{"formula": "α-Al2O3", "sg": "R-3c, #167", "case": "germanium at the aluminum position paired with nitrogen at the oxygen position", "xc": "DFT-HSE06", "remark": "Ge_Al–N_O(+4) may not be converged", "metastable (+3/+4) thermodynamic transition level above the valence band edge [eV]": 0.53, "metastable (+3/+4) thermodynamic transition level below the conduction band edge [eV]": 7.57}
{"formula": "ZnGaInO4", "sg": "P2/m, #10", "case": "aluminum at the gallium position paired with a vacant indium site, an ordered alloy", "xc": "DFT-r2SCAN", "remark": "the host may rearrange around Al_Ga–v_In(0); Al_Ga–v_In can rearrange into a lower defect", "metastable (-1/0) thermodynamic transition level above the valence band edge [eV]": 0.13}
{"formula": "cubic ZnSe", "case": "zinc divacancy", "xc": "DFT-r2SCAN", "remark": "v_Zn–v_Zn(0) can rearrange into a lower defect; the host may rearrange around v_Zn–v_Zn(0); v_Zn–v_Zn can rearrange into a lower defect", "metastable (-1/0) thermodynamic transition level above the valence band edge [eV]": 0.56}
{"formula": "ZB InP", "case": "oxygen at the phosphorus position paired with a vacant phosphorus site", "xc": "DFT-HSE06", "remark": "the host may rearrange around O_P–v_P(0)", "metastable (0/+1) thermodynamic transition level above the valence band edge [eV]": 0.68, "metastable (0/+1) thermodynamic transition level below the conduction band edge [eV]": 0.67}